First-principles data

ScOs2 in Fd-3m was studied in PBEsol, where its E_form equals -0.28 eV atom⁻¹. CuSiF6 in R-3 was studied in WC (remark: doubtful: it includes the strain energy of another functional's geometry), where its E_form equals -2.47 eV atom⁻¹. MoRu3 in Pmm2 was studied in RPA@r2SCAN, where its E_form equals -0.04 eV atom⁻¹. Within r2SCAN, FeCoNi2 in I4/mmm is found to have an E_form of -0.11 eV atom⁻¹. Pt3Ag5 in R-3m was studied in vdW-DF-cx (remark: doubtful: it includes the strain energy of another functional's geometry), where its E_form equals -0.01 eV atom⁻¹. Pd2AuIn in P4/mmm was studied in HSE06, where its E_form equals -0.59 eV atom⁻¹. Within r2SCAN, Fe5Co2Pt in R3m is found to have an E_form of -0.14 eV atom⁻¹. Within MACE-MPA-0 (machine-learned potential), ScCoSiC in Pmc21 is found to have an E_form of -0.20 eV atom⁻¹. Within LAK, Sn2ZnO3 in P21/m (remark: doubtful: it includes the strain energy of another functional's geometry) is found to have an E_form of -1.40 eV atom⁻¹. Within PBEsol, SrB2O4 (strontium metaborate) in Cccm is found to have an E_form of -2.74 eV atom⁻¹. Within r2SCAN+rVV10, Cr2MoCo5 in Cmmm is found to have an E_form of 0.32 eV atom⁻¹. Within WC, BaHfSe3 in Amm2 (remark: doubtful: it includes the strain energy of another functional's geometry) is found to have an E_form of -1.69 eV atom⁻¹.